First-principles data

| Compound | Functional | Remark | Result |
|---|---|---|---|
| amorphous Si61Y39 oxynitride with 57% N | r2SCAN+rVV10 | a learned potential made the glass | harmonic heat capacity at 100 K 0.189 J/g·K; harmonic heat capacity at 150 K 0.301 J/g·K; harmonic heat capacity at 200 K 0.394 J/g·K; harmonic heat capacity at 250 K 0.471 J/g·K; harmonic heat capacity at 300 K 0.533 J/g·K; harmonic heat capacity at 400 K 0.622 J/g·K |
| amorphous Al54Ba25Si16Sr5 oxynitride with 12% N | r2SCAN+rVV10 | a learned potential made the glass | harmonic heat capacity at 500 K 0.629 J/g·K; harmonic heat capacity at 600 K 0.658 J/g·K |
| Zr54Ca46 glass | r²SCAN | a learned potential made the glass; the alloy has partly unmixed | harmonic heat capacity at 100 K 0.282 J/g·K; harmonic heat capacity at 150 K 0.325 J/g·K; harmonic heat capacity at 200 K 0.343 J/g·K; harmonic heat capacity at 250 K 0.352 J/g·K; harmonic heat capacity at 300 K 0.356 J/g·K; harmonic heat capacity at 400 K 0.362 J/g·K |
| amorphous Hf33Al29La25Zr13 oxide | r2SCAN+rVV10 | a learned potential made the glass | harmonic heat capacity at 500 K 0.430 J/g·K; harmonic heat capacity at 600 K 0.445 J/g·K |
| amorphous Si0.61Al0.39O1.381N0.283 | r2SCAN+rVV10 | a learned potential made the glass | harmonic heat capacity at 100 K 0.235 J/g·K; harmonic heat capacity at 150 K 0.395 J/g·K; harmonic heat capacity at 200 K 0.534 J/g·K; harmonic heat capacity at 250 K 0.650 J/g·K; harmonic heat capacity at 300 K 0.747 J/g·K; harmonic heat capacity at 400 K 0.890 J/g·K |
| amorphous Ge24As12Te64 | r2SCAN+rVV10 | a learned potential made the glass | harmonic heat capacity at 500 K 0.228 J/g·K; harmonic heat capacity at 600 K 0.229 J/g·K |
| amorphous 61.4SiO2·16.9CaO·15.9TiO2·5.8B2O3 | r2SCAN+rVV10 | a learned potential made the glass; the cells have voids | harmonic heat capacity at 500 K 0.935 J/g·K; harmonic heat capacity at 600 K 0.991 J/g·K |
| amorphous Sn80Zr14Ge6 oxide | r2SCAN+rVV10 | a learned potential made the glass | harmonic heat capacity at 500 K 0.461 J/g·K; harmonic heat capacity at 600 K 0.477 J/g·K |
| amorphous Ge25As14Se55Te6 | r2SCAN+rVV10 | a learned potential made the glass | harmonic heat capacity at 500 K 0.307 J/g·K; harmonic heat capacity at 600 K 0.308 J/g·K |
| amorphous 53HfO2·35BaO·12ZrO2 | r2SCAN+rVV10 | a learned potential made the glass | harmonic heat capacity at 100 K 0.144 J/g·K; harmonic heat capacity at 150 K 0.199 J/g·K; harmonic heat capacity at 200 K 0.241 J/g·K; harmonic heat capacity at 250 K 0.271 J/g·K; harmonic heat capacity at 300 K 0.293 J/g·K; harmonic heat capacity at 400 K 0.320 J/g·K |
| amorphous Ge25Te40Se35 | r2SCAN+rVV10 | a learned potential made the glass | harmonic heat capacity at 100 K 0.190 J/g·K; harmonic heat capacity at 150 K 0.220 J/g·K; harmonic heat capacity at 200 K 0.234 J/g·K; harmonic heat capacity at 250 K 0.242 J/g·K; harmonic heat capacity at 300 K 0.246 J/g·K; harmonic heat capacity at 400 K 0.251 J/g·K |
| amorphous C69H31 (at.%, 1.988 g/cm3) | r2SCAN+rVV10 | a learned potential made the glass | harmonic heat capacity at 500 K 1.53 J/g·K; harmonic heat capacity at 600 K 1.75 J/g·K |